Computed values

* Sr3Pd2O5 (strontium palladium oxide) [Immm]: r²SCAN+rVV10, for the best-conducting or the mean polarisation photon energy at which the interband ε2 reaches 1 for the best-conducting or the mean polarization 1.57 eV
* SrAlSi (strontium aluminum silicide) [P-6m2]: r²SCAN, for the best-conducting or the mean polarisation photon energy at which the interband ε2 reaches 1 for the best-conducting or the mean polarization 0.80 eV, energy ħω_pl of the lowest plasma resonance (highest-conductivity or mean polarisation) 12.64 eV
* CaGaSi (calcium gallium silicide) [P-6m2]: r²SCAN, for the best-conducting or the mean polarisation photon energy at which the interband ε2 reaches 1 for the best-conducting or the mean polarization 0.83 eV
* NaBe2As2 [P-3m1]: r²SCAN+rVV10, for the best-conducting or the mean polarisation photon energy at which the interband ε2 reaches 1 for the best-conducting or the mean polarization 0.56 eV, energy ħω_pl of the lowest plasma resonance (highest-conductivity or mean polarisation) 2.70 eV
* CsTh2S6 (cesium thorium sulfide) [Immm]: r²SCAN+rVV10, for the best-conducting or the mean polarisation photon energy at which the interband ε2 reaches 1 for the best-conducting or the mean polarization 1.86 eV, energy ħω_pl of the lowest plasma resonance (highest-conductivity or mean polarisation) 11.91 eV
* CaSiB5 [P4mm]: r²SCAN, for the best-conducting or the mean polarisation photon energy at which the interband ε2 reaches 1 for the best-conducting or the mean polarization 2.12 eV, energy ħω_pl of the lowest plasma resonance (highest-conductivity or mean polarisation) 2.00 eV
* Cs2RbCl2 (cesium rubidium chloride) [R-3m]: r²SCAN, for the best-conducting or the mean polarisation photon energy at which the interband ε2 reaches 1 for the best-conducting or the mean polarization 6.66 eV, energy ħω_pl of the lowest plasma resonance (highest-conductivity or mean polarisation) 1.31 eV
* TiAlB4 (titanium aluminum boride) [P6/mmm]: r²SCAN, for the best-conducting or the mean polarisation photon energy at which the interband ε2 reaches 1 for the best-conducting or the mean polarization 0.51 eV